Simulation summary

According to DFT-r2SCAN, W migration by the vacancy mechanism in IrO2 (P42/mnm) (on Ir's site, paired with a vacancy of Ir, rich limits set by the pure elements or spontaneous vacancies, ignoring other compounds) (remark: this method missed its lab check; a lower path may be missing; diffusion in real samples may be far faster) has a Q with thermal equilibrium vacancies (Ir-rich limit) of 7.53 eV and a Q with thermal equilibrium vacancies (O-rich limit) of 4.68 eV.

According to RPBE on r2SCAN geometries, Ni migration by the vacancy mechanism in NiAl (Pm-3m) (self-diffusion, rich limits set by the pure elements or spontaneous vacancies, ignoring other compounds) (remark: the same calculation in r2SCAN missed its lab check; an upper bound; diffusion in real samples may be far faster) has a Q with thermal equilibrium vacancies (Ni-rich limit) of 3.47 eV and a Q with thermal equilibrium vacancies (Al-rich limit) of 2.43 eV.

At the optB86b-vdW on r2SCAN geometries level, vacancy-assisted Ge migration in tantalum carbide (No. 225) (replacing carbon, paired with a vacancy on the C sublattice, rich limits from elemental solids or vacancy formation energy falling to zero, secondary compounds ignored) (remark: the same calculation in r2SCAN missed its lab check; diffusion in real samples may be far faster) shows a Q with thermal equilibrium vacancies (Ta-rich limit) of 3.62 eV and a Q with thermal equilibrium vacancies (C-rich limit) of 4.22 eV.

At the optB86b-vdW on r2SCAN geometries level, vacancy-assisted W migration in zirconium diboride (No. 191) (replacing zirconium, paired with a vacancy on the Zr sublattice, rich limits from elemental solids or vacancy formation energy falling to zero, secondary compounds ignored) (remark: the same calculation in r2SCAN missed its lab check; may not be converged with the cell's size; diffusion in real samples may be far faster) shows a Q with thermal equilibrium vacancies (Zr-rich limit) of 11.46 eV and a Q with thermal equilibrium vacancies (B-rich limit) of 8.30 eV.

According to DFT-r2SCAN, vacancy-assisted Mo migration in tungsten (No. 229) (occupying the W lattice site, associated with a missing W atom) (remark: this method missed its lab check on differences between solutes) has an activation energy of diffusion with equilibrium vacancies of 5.46 eV and an activation energy of diffusion at a fixed vacancy concentration of 1.85 eV.

According to PBEsol on r2SCAN geometries, vacancy-assisted Al migration in tantalum hemicarbide (No. 164) (replacing tantalum, paired with a vacancy on the Ta sublattice, rich limits from elemental solids or vacancy formation energy falling to zero, secondary compounds ignored) (remark: the same calculation in r2SCAN missed its lab check; diffusion in real samples may be far faster) has a Q with thermal equilibrium vacancies (Ta-rich limit) of 8.52 eV and a Q with thermal equilibrium vacancies (C-rich limit) of 7.52 eV.

According to RPBE on r2SCAN geometries, vacancy-assisted Co migration in nickel monosilicide (No. 62) (Ni-substitutional, in a pair with V_Ni, axes chosen so that c > a > b, rich limits at Δμi = 0 or zero vacancy formation energy, whichever is reached first, without other compounds) (remark: the same calculation in r2SCAN missed its lab check; diffusion in real samples may be far faster) has a Q with thermal equilibrium vacancies (Ni-rich limit) of 4.31 eV and a Q with thermal equilibrium vacancies (Si-rich limit) of 3.38 eV.

According to DFT-r2SCAN, vacancy-assisted Si migration in rhenium (No. 194) (occupying the Re lattice site, associated with a missing Re atom) (remark: this method missed its lab check on differences between solutes) has an activation energy of diffusion with equilibrium vacancies of 4.52 eV and an activation energy of diffusion at a fixed vacancy concentration of 1.27 eV.

According to PBEsol on r2SCAN geometries, vacancy-assisted Si migration in tantalum (No. 229) (occupying the Ta lattice site, associated with a missing Ta atom) (remark: the same calculation in r2SCAN missed its lab check on differences between solutes) has an activation energy of diffusion with equilibrium vacancies of 3.61 eV and an activation energy of diffusion at a fixed vacancy concentration of 0.34 eV.

According to RPBE on r2SCAN geometries, vacancy-assisted Pt migration in molybdenum disilicide (No. 139) (replacing molybdenum, paired with a vacancy on the Mo sublattice, rich limits from elemental solids or vacancy formation energy falling to zero, secondary compounds ignored) (remark: the same calculation in r2SCAN missed its lab check; may not be converged with the cell's size; an upper bound; diffusion in real samples may be far faster) has a Q with thermal equilibrium vacancies (Mo-rich limit) of 9.07 eV and a Q with thermal equilibrium vacancies (Si-rich limit) of 7.69 eV.

At the optB86b-vdW on r2SCAN geometries level, vacancy-assisted Co migration in niobium carbide (No. 225) (replacing niobium, paired with a vacancy on the Nb sublattice, rich limits from elemental solids or vacancy formation energy falling to zero, secondary compounds ignored) (remark: the same calculation in r2SCAN missed its lab check; a lower path may be missing; diffusion in real samples may be far faster) shows a Q with thermal equilibrium vacancies (Nb-rich limit) of 7.25 eV and a Q with thermal equilibrium vacancies (C-rich limit) of 7.13 eV.

According to RPBE on r2SCAN geometries, Ru vacancy diffusion in ruthenium (No. 194) (matrix self-diffusion) has an activation energy of diffusion with equilibrium vacancies of 4.79 eV.